Computed values

Calculations on the La-Au-Zn-Ga compound LaAu2ZnGa (space group I-4m2) with PET-OMat-S (machine-learned potential) (remark: doubtful: it relaxed to a cell whose proportions differ from the given one's by over 8%; without LO-TO splitting) yield an ω_max(Γ) of 156 cm-1. With PBEsol, we obtain for the Mn-Sn compound Mn3Sn2 (space group R-3m) (remark: not the ground state; without LO-TO splitting) an ω_max(Γ) of 287 cm-1. Calculations on Sn3Ge5C2 (space group Imm2) with PET-OMAD-S (machine-learned potential) (remark: without LO-TO splitting) yield an ω_max(Γ) of 499 cm-1. Calculations on BaAlSnH (space group P3m1) with PBEsol (remark: without LO-TO splitting) yield an ω_max(Γ) of 1261 cm-1. With PET-OMat-S (machine-learned potential), we obtain for zirconium nickel silicide (ZrNi2Si2) (space group P4/nmm) (remark: without LO-TO splitting) an ω_max(Γ) of 435 cm-1. Calculations on Li4CuNCl2 (space group Immm) with LDA (remark: without LO-TO splitting) yield an ω_max(Γ) of 854 cm-1. With MEAM (force field), we obtain for the Pd-Ni compound Pd3Ni4 (space group R3m) (remark: without LO-TO splitting) an ω_max(Γ) of 285 cm-1. Calculations on the Fe-Co-Ni compound FeCo4Ni7 (space group P-1) with PBEsol (remark: without LO-TO splitting) yield an ω_max(Γ) of 302 cm-1. With MACE-MPA-0 (machine-learned potential), we obtain for the La-Au-Zn compound LaAuZn2 (space group Cmcm) (remark: without LO-TO splitting) an ω_max(Γ) of 164 cm-1. With MACE-MPA-0 (machine-learned potential), we obtain for the Ti-Ir-Ga compound Ti5IrGa2 (space group I4/mmm) (remark: without LO-TO splitting) an ω_max(Γ) of 236 cm-1. Calculations on CaRh2Al2 (space group P4/nmm) with PET-MAD-S 1.6 (machine-learned potential) (remark: without LO-TO splitting) yield an ω_max(Γ) of 343 cm-1. Calculations on YAgCu (space group I4mm) with PBEsol (remark: without LO-TO splitting) yield an ω_max(Γ) of 189 cm-1. Calculations on La3P2S (space group P-3m1) with MACE-MPA-0 (machine-learned potential) (remark: without LO-TO splitting) yield an ω_max(Γ) of 254 cm-1. Calculations on RhNi3Si2 (space group Pmc21) with SevenNet-l3i5 (machine-learned potential) (remark: without LO-TO splitting) yield an ω_max(Γ) of 414 cm-1. With MACE-MPA-0 (machine-learned potential), we obtain for hafnium niobium iridium oxide (HfNb2IrO8) (space group Cmmm) (remark: without LO-TO splitting) an ω_max(Γ) of 666 cm-1. With PBEsol, we obtain for InAl3As2Sb2 (space group R3m) (remark: without LO-TO splitting) an ω_max(Γ) of 359 cm-1. With PBEsol, we obtain for the Ta-Ru-Co-Ga compound TaRuCoGa (space group F-43m) (remark: without LO-TO splitting) an ω_max(Γ) of 210 cm-1. Calculations on ordered AlP0.5As0.25Sb0.25 (space group P3m1) with MACE-MPA-0 (machine-learned potential) (remark: without LO-TO splitting) yield an ω_max(Γ) of 405 cm-1. With EAM (force field), we obtain for the Ag-Cu compound Ag7Cu (space group Cmmm) (remark: without LO-TO splitting) an ω_max(Γ) of 177 cm-1. With PBEsol, we obtain for TaAsTe (space group Immm) (remark: without LO-TO splitting) an ω_max(Γ) of 265 cm-1. Calculations on MgSc2Pd3 (space group P-3m1) with MACE-MPA-0 (machine-learned potential) (remark: without LO-TO splitting) yield an ω_max(Γ) of 235 cm-1. With SevenNet-0 (machine-learned potential), we obtain for CoNi5 (space group Cmmm) (remark: without LO-TO splitting) an ω_max(Γ) of 302 cm-1. With EAM (force field), we obtain for the Fe-Co compound Fe3Co (space group P4/nmm) (remark: without LO-TO splitting) an ω_max(Γ) of 283 cm-1. Calculations on the Y-Ru-Ag compound Y6Ru5Ag (space group Immm) with PBEsol (remark: without LO-TO splitting) yield an ω_max(Γ) of 212 cm-1.